Formula & Space group & System & Theory & Remark & Result \\
\hline
Mg3Y2Si3N8 & Pm & substitutional Sb on the Si site (site 2 of 2), 1 out of 6 & DFT-r2SCAN & - & lattice parameter along the a axis 4.918 Å; b-axis lattice constant 6.676 Å; c-axis length 6.146 Å; mean dopant–neighbour distance over the 4 closest atoms 1.980 Å; volumetric strain based on volume per atom 4.248 % \\
CoNiAgCu & Pmm2 & Cd substituting for Ag, 1 in 8 & DFT-r2SCAN & - & lattice parameter along the a axis 2.621 Å; b-axis lattice constant 4.366 Å; c-axis length 4.467 Å; mean dopant–neighbour distance over the 12 closest atoms 2.651 Å; volumetric strain based on volume per atom 0.716 % \\
Sc2RuNi & P4/mmm & (110) surface, 6.7 Å film & DFT-r2SCAN & - & mean nearest-neighbour (NN) spacing 2.674 Å; slab thickness between the outermost nuclei 4.533 Å; min. internuclear distance 2.593 Å \\
MgScNi & P-62m & (10-10) surface, 12.1 Å film & DFT-HSE06 & - & vacuum work function 3.41 eV \\
Co3Cu2 & Cm & neutral Co-site vacancy (site 5 of 6), copper-rich, 30 atoms/cell & DFT-PBEsol & - & E_form 1.62 eV \\
La2PTe & R-3m & substitutional Se on the Te site, 1 out of 7 & DFT (LDA) & - & density of states N(E) averaged over approximately EF ± 0.4 eV 0.384 states/eV per atom \\
In5AlN3As3 & Cm & neutral In-site vacancy (site 2 of 5), simulation box of 36 atoms & DFT-r2SCAN & doubtful: the result may have an error that comes from the set-up or the analysis & average nearest-neighbor outward relaxation at the defect site 0.690 Å \\
BaAg2SiSe2Te2 & C2 & - & DFT-PBEsol & - & cell volume per atom 27.7 Å³/atom \\
Sr2Au2Sb & C2/m & neutral Sb antisite on the Au site, simulation box of 30 atoms & DFT-PBEsol & doubtful: it relaxed to a cell whose proportions differ from the given one's by over 8% & density of states N(E) averaged over approximately EF ± 0.4 eV 0.447 states/eV per atom \\
Sc4AsTe3 & I4/mmm & - & DFT-PBEsol & - & C33 144.0 GPa; C44 22.52 GPa; VRH Poisson's ratio 0.281; polycrystalline longitudinal sound velocity 4.651 km s⁻¹; vt (polycrystal) 2.568 km s⁻¹; Debye temperature from elastic constants 297.8 K \\
Pt4Ni3Al2 & C2/m & substitutional Co on the Pt site (next to 4 Al, 4 Ni and 4 Pt), 1 out of 16 & r²SCAN+rVV10 & - & spin polarization near the Fermi level -39.76 %; total spin magnetic moment of the cell 8.9 Bohr magnetons; highest spin moment of any atom 1.785 Bohr magnetons \\
Ca2LaCu (110) surface & P4mm & 5.1 Å thin film & DFT-r2SCAN & - & vacuum work function 2.76 eV \\
In5N2P3 & Cm & (010) surface, 5.8 Å film & r²SCAN+D4 & - & valence band maximum below the vacuum level 5.32 eV \\
Ti3Nb3Ge2Si & P-62m & (10-10) surface, 11.8 Å film & r²SCAN+SOC & - & vacuum work function 4.05 eV \\
Tl3SeF & P21/m & - & DFT-r2SCAN & - & cell volume per atom 29.0 Å³/atom \\
Cs3KAg2Sb2 & Pm & neutral Sb-on-Ag antisite, 32-atom cell, from the pure elements & DFT (LDA) & doubtful: it includes the strain energy of another functional's geometry & E_form -0.07 eV \\